Computed values

Within r2SCAN meta-GGA, Hf4Co7Ge6 (211) (Im-3m, cubic) is found to have a r2SCAN molecular adsorption energy of NH3 of -1.47 eV.
Within r2SCAN meta-GGA, Sc5AsTe5 (010) (C2/m, monoclinic) is found to have a r2SCAN molecular adsorption energy of NH3 of -1.11 eV.
Fe4CoAl2 (11-20) (R-3m, rhombohedral) was studied in r2SCAN meta-GGA, where its r2SCAN molecular adsorption energy of NH3 equals -0.81 eV.
Within r2SCAN meta-GGA, LaFeSi (001) (P4/nmm, tetragonal) is found to have a r2SCAN molecular adsorption energy of NH3 of -0.58 eV.
Within r2SCAN meta-GGA, the (010) surface of LaAu (Cmcm) is found to have a r2SCAN molecular adsorption energy of NH3 of -0.80 eV.
Ta4Ni2C (111) (Fd-3m, cubic) was studied in r2SCAN meta-GGA, where its r2SCAN molecular adsorption energy of NH3 equals -1.59 eV.
TiAsTe (011) (Immm, orthorhombic) was studied in r2SCAN meta-GGA, where its r2SCAN molecular adsorption energy of NH3 equals -0.75 eV.
Within r2SCAN meta-GGA, the (010) surface of Hf3CN2 (Immm) is found to have a r2SCAN molecular adsorption energy of NH3 of -0.85 eV.
Within r2SCAN meta-GGA, Bi4InSe7 (0001) (P-3m1, trigonal) is found to have a r2SCAN molecular adsorption energy of NH3 of -0.07 eV.
Within r2SCAN meta-GGA, Eu3InO (100) (Pm-3m, cubic) is found to have a r2SCAN molecular adsorption energy of NH3 of -0.54 eV.
Within r2SCAN meta-GGA, Dy2Tm3S6 (10-1) (C2/m, monoclinic) is found to have a r2SCAN molecular adsorption energy of NH3 of -1.04 eV.
Within r2SCAN meta-GGA, the (110) surface of Ni2TiAl (Fm-3m) is found to have a r2SCAN molecular adsorption energy of NH3 of -1.30 eV.
The (10-12) surface of Y3P2Te (P-3m1) was studied in r2SCAN meta-GGA, where its r2SCAN molecular adsorption energy of NH3 equals -1.06 eV.
Within r2SCAN meta-GGA, Zr4SiC2 (130) (Cmcm, orthorhombic) is found to have a r2SCAN molecular adsorption energy of NH3 of -1.10 eV.
Within r2SCAN meta-GGA, the (201) surface of PbDy4Te3 (Cmmm) is found to have a r2SCAN molecular adsorption energy of NH3 of -1.09 eV.
Within r2SCAN meta-GGA, the (110) surface of Heusler Co2FeGe (Fm-3m) is found to have a r2SCAN molecular adsorption energy of NH3 of -0.77 eV.
Ti4ZnN2 (0001) (P6_3/mmc, hexagonal) was studied in r2SCAN meta-GGA, where its r2SCAN molecular adsorption energy of NH3 equals -0.88 eV.
TmCoC2 (100) (Amm2, orthorhombic) was studied in r2SCAN meta-GGA, where its r2SCAN molecular adsorption energy of NH3 equals -1.13 eV.
Within r2SCAN meta-GGA, Sc3Bi2Se (10-10) (P6_3/mmc, hexagonal) is found to have a r2SCAN molecular adsorption energy of NH3 of -1.45 eV.
half-Heusler MgCuSb (110) (F-43m, cubic) was studied in r2SCAN meta-GGA, where its r2SCAN molecular adsorption energy of NH3 equals -1.00 eV.
Within r2SCAN meta-GGA, La4Sb3S (01-18) (R-3m, rhombohedral) is found to have a r2SCAN molecular adsorption energy of NH3 of -0.86 eV.
Within r2SCAN meta-GGA, NaGdGa4 (0001) (P-6m2, hexagonal) is found to have a r2SCAN molecular adsorption energy of NH3 of -0.39 eV.
ScTi4N5 (010) (Immm, orthorhombic) was studied in r2SCAN meta-GGA, where its r2SCAN molecular adsorption energy of NH3 equals -0.72 eV.
Within r2SCAN meta-GGA, the (112) surface of BaZnIn3 (I4mm) is found to have a r2SCAN molecular adsorption energy of NH3 of -0.64 eV.